Computed values

* PdCoSi2 (P21): mBEEF calculated band gap 0.0 eV
* Hf2TiCoV4Ge4 (Amm2), at p = 10 GPa: PBEsol (remark: without LO-TO splitting) ω_max(Γ) 370 1/cm
* Cs3RbAu2Bi2 (Pm): MACE-MPA-0 (machine-learned potential) (remark: doubtful: it relaxed to a cell whose proportions differ from the given one's by over 8%) isotropic shear modulus μ (Hill approximation) 4.49 GPa, Young's modulus (Voigt–Reuss–Hill average) 12.03 GPa, VRH Poisson's ratio 0.340, longitudinal sound velocity vl (polycrystalline) 1.749 km s⁻¹, S-wave velocity of the polycrystalline material 0.862 km s⁻¹, Debye temperature (elastic) 81.31 K
* scheelite lutetium niobate: TASK calculated band gap 4.9 eV